We ran PBE0 on trigonal sodium azide [P3<sub>1</sub>21] and found that its energy of formation is 0.04 eV per atom. In experiments on NaN3 (R-3m), the formation enthalpy is 21.71 kJ/mol (298 K).
When rhombohedral Ge<sub>4</sub>Rb<sub>2</sub>Sr [R3m] (temperature: 900, doping: 19) is calculated with r2SCAN, the conductivity mass with 10¹⁹ electrons per cm³ at 900 K is 0.54 mₑ, the complexity factor with 10¹⁹ electrons per cm³ at 900 K is 3.1, the peak power factor with electrons at 900 K for 10 fs along the best axis is 65.8 μW/(cm K²), the conductivity mass with 10¹⁹ holes per cm³ at 900 K is 2.07 mₑ, the complexity factor with 10¹⁹ holes per cm³ at 900 K is 2.1 and the peak power factor with holes at 900 K for 10 fs along the best axis is 62.2 μW/(cm K²).